DFT (PBEsol) predicts that CuZrGe (#139) has a transverse speed of sound in a polycrystal of 3.329 km/s and an elastic Debye temperature of 437.2 K.

PET-OMat-S (machine-learned potential) predicts that BaHBrCl (#6) has a transverse speed of sound in a polycrystal of 1.432 km/s and an elastic Debye temperature of 158.1 K.

PET-OMAD-S (machine-learned potential) gives Ru3IrGa4 (#229) a transverse speed of sound in a polycrystal of 2.742 km/s and an elastic Debye temperature of 384.5 K.

DFT (PBEsol) gives Mg2ZrTiO6 (C2/m) a transverse speed of sound in a polycrystal of 4.521 km/s and an elastic Debye temperature of 677.7 K.

MACE-MPA-0 (machine-learned potential) predicts that Ba5Ca3Cd2 (P1) has a transverse speed of sound in a polycrystal of 1.361 km/s and an elastic Debye temperature of 125.5 K.

MACE-MPA-0 (machine-learned potential) predicts that Sr2AgAuAsPO8 (Amm2) has a transverse speed of sound in a polycrystal of 2.267 km/s and an elastic Debye temperature of 305.4 K.

SOGGA11 gives CdHg3ZnSe5 (#44) a transverse speed of sound in a polycrystal of 1.598 km/s and an elastic Debye temperature of 170.0 K.

Stillinger-Weber (force field) gives Cd3ZnTe2S2 (#25) a transverse speed of sound in a polycrystal of 2.231 km/s and an elastic Debye temperature of 244.8 K.

PET-OMat-S (machine-learned potential) predicts that Ca2AgPtIn4 (Amm2) has a transverse speed of sound in a polycrystal of 1.790 km/s and an elastic Debye temperature of 206.6 K.

DFT (PBEsol) gives Sr2MgGa7 (#21) a transverse speed of sound in a polycrystal of 2.431 km/s and an elastic Debye temperature of 291.2 K.

HSE06 hybrid DFT predicts that BaSrAg2Ga6 (#38) has a transverse speed of sound in a polycrystal of 2.054 km/s and an elastic Debye temperature of 241.2 K.

DFT (PBEsol) predicts that Rb4KAgTe2H2 (#139) has a transverse speed of sound in a polycrystal of 1.627 km/s and an elastic Debye temperature of 172.2 K.

SevenNet-0 (machine-learned potential) predicts that Ta2Nb3VAsP5 (#8) has a transverse speed of sound in a polycrystal of 2.764 km/s and an elastic Debye temperature of 366.2 K.

r2SCAN meta-GGA gives CaY4Se7 (#8) a transverse speed of sound in a polycrystal of 2.412 km/s and an elastic Debye temperature of 269.6 K.

DFT (PBEsol) gives Ca2LaTaO6 (#12) a transverse speed of sound in a polycrystal of 2.992 km/s and an elastic Debye temperature of 413.6 K.

DFT (PBEsol) predicts that CsMg2Cd2As3 (#47) has a transverse speed of sound in a polycrystal of 1.947 km/s and an elastic Debye temperature of 215.6 K.